Simulation summary

In2Ga4N3As3 (space group P3m1)
functional: DFT-PBE
density of states within about 0.4 eV of the Fermi energy: 0.303 states/eV per atom

Ga8N5P3 (space group P3m1)
functional: PBE+D3(BJ)
density of states within about 0.4 eV of the Fermi energy: 0.265 states/eV per atom

TiTaNbAl₉ (space group Fmm2), applied [001]–[010] shear of +3%
functional: WC
density of states within about 0.4 eV of the Fermi energy: 0.270 states/eV per atom

LiGaIr4O8 (space group F-43m), on the lattice of LiInIr4O8
functional: DFT-PBE
remark: doubtful
density of states within about 0.4 eV of the Fermi energy: 0.381 states/eV per atom

Ni₃B (space group Pnma), at 6 GPa
functional: SCAN
density of states within about 0.4 eV of the Fermi energy: 0.816 states/eV per atom

TaWN₂ (space group Cm)
functional: DFT-r2SCAN
density of states within about 0.4 eV of the Fermi energy: 0.380 states/eV per atom

Au₄In₇Sb (space group Amm2)
functional: DFT-PBEsol
remark: doubtful
density of states within about 0.4 eV of the Fermi energy: 0.324 states/eV per atom

WMo₆C₇ (space group P-6m2), +1.6% biaxial strain in (11-20), no Poisson relaxation
functional: DFT-r2SCAN
density of states within about 0.4 eV of the Fermi energy: 0.204 states/eV per atom
strain energy: 14.86 meV atom⁻¹
mean in-plane stress σ∥ (positive = tensile): 14.02 GPa

TaNb₃C₄ (space group Pmm2)
functional: DFT-PBEsol
density of states within about 0.4 eV of the Fermi energy: 0.226 states/eV per atom

ZnCdPbO3 (space group P4mm), on the lattice of ZnCdSnO3
functional: r²SCAN+rVV10
density of states within about 0.4 eV of the Fermi energy: 0.055 states/eV per atom

Zr₂WSiO₈ (space group R3m), +2.25% [0001] uniaxial strain
functional: DFT-PBEsol
remark: doubtful: the average over energy may be far from the value at the Fermi level itself, and can even change the other way
density of states within about 0.4 eV of the Fermi energy: 0.342 states/eV per atom

CrMoB₄ (space group P-6m2), same cell size and shape as WMoB₄
functional: DFT-PBE
density of states within about 0.4 eV of the Fermi energy: 0.406 states/eV per atom

Ru₃PtNi₃Ge₄ (space group P3m1)
functional: DFT-r2SCAN
density of states within about 0.4 eV of the Fermi energy: 0.671 states/eV per atom

LiAg₂Al (space group P4/mmm), ordered, space group P4/mmm, 67% unlike pairs
functional: DFT (LDA)
remark: doubtful
density of states within about 0.4 eV of the Fermi energy: 0.238 states/eV per atom

As₂AlB₃N₆ (space group P3m1), at 1 GPa
functional: PBEsol+D3(BJ)
density of states within about 0.4 eV of the Fermi energy: 0.185 states/eV per atom

Pb3CdSn2Se6 (space group Cmmm), on the lattice of Pb3CdSn2S6
functional: DFT (LDA)
remark: doubtful
density of states within about 0.4 eV of the Fermi energy: 0.097 states/eV per atom

Pt3NbS4Se4 (space group P3m1)
functional: optB88-vdW
density of states within about 0.4 eV of the Fermi energy: 0.610 states/eV per atom

ZrTiCu₂ (space group Cm)
functional: DFT (LDA)
density of states within about 0.4 eV of the Fermi energy: 1.088 states/eV per atom
largest local magnetic moment (spin contribution): 0.001 Bohr magnetons

NbGe₂Sb (space group P3m1)
functional: rev-vdW-DF2
density of states within about 0.4 eV of the Fermi energy: 0.571 states/eV per atom

W₄Mo₃N₇ (space group P-6m2), (11-20)-plane biaxial strain: -1.2%
functional: DFT-PBEsol
density of states within about 0.4 eV of the Fermi energy: 0.524 states/eV per atom
strain energy: 7.550 meV atom⁻¹
mean in-plane stress σ∥ (positive = tensile): -10.07 GPa

TaV₃O₈ (space group Pmmm), same cell size and shape as TaNb₃O₈
functional: DFT-PBE
density of states within about 0.4 eV of the Fermi energy: 0.524 states/eV per atom
spin polarization P close to the Fermi level: 90.93 %
largest local magnetic moment (spin contribution): 1.604 Bohr magnetons

La₄C₂N₅ (space group C2/m), same cell size and shape as La₄B₂N₅
functional: DFT-PBE
density of states within about 0.4 eV of the Fermi energy: 0.281 states/eV per atom

Si₃As₄ (space group I-43d)
functional: DFT (LDA)
remark: doubtful
density of states within about 0.4 eV of the Fermi energy: 0.292 states/eV per atom

MoW4Ge3Si7 (space group Cm)
functional: r²SCAN+SOC
density of states within about 0.4 eV of the Fermi energy: 0.128 states/eV per atom

Mn₃InC (space group Pm-3m), treated as non-magnetic
functional: DFT-r2SCAN
density of states within about 0.4 eV of the Fermi energy: 1.509 states/eV per atom

Fe2AlO4 (space group Imma)
functional: DFT-PBEsol
remark: not the ground state; doubtful: the run may have ended in a false, metastable or unconverged electronic or spin state
density of states within about 0.4 eV of the Fermi energy: 0.694 states/eV per atom
spin polarization P close to the Fermi level: -59.57 %
largest local magnetic moment (spin contribution): 3.837 Bohr magnetons

orthorhombic Mo₂C
functional: DFT-PBE
density of states within about 0.4 eV of the Fermi energy: 0.577 states/eV per atom

NbAl₅ (space group P6₃22), -0.8% [0001] uniaxial strain
functional: DFT-PBE
remark: doubtful: the average over energy may be far from the value at the Fermi level itself, and can even change the other way
density of states within about 0.4 eV of the Fermi energy: 0.501 states/eV per atom

RbO3 (space group I4/mcm)
functional: DFT-PBE
remark: doubtful: the average over energy may be far from the value at the Fermi level itself, and can even change the other way
density of states within about 0.4 eV of the Fermi energy: 0.678 states/eV per atom

HfFe6Ga6 (space group Immm), +3% biaxial strain in the (001) plane
functional: LAK
density of states within about 0.4 eV of the Fermi energy: 0.378 states/eV per atom
spin polarization P close to the Fermi level: 2.56 %
largest local magnetic moment (spin contribution): 2.594 Bohr magnetons

HfTi4NbC6 (space group P3m1)
functional: LDA (VWN)
density of states within about 0.4 eV of the Fermi energy: 0.214 states/eV per atom

stage-1 RbC₈, uniaxially strained by -2.25% along [010], zero transverse strain
functional: DFT-PBE
remark: doubtful
density of states within about 0.4 eV of the Fermi energy: 0.188 states/eV per atom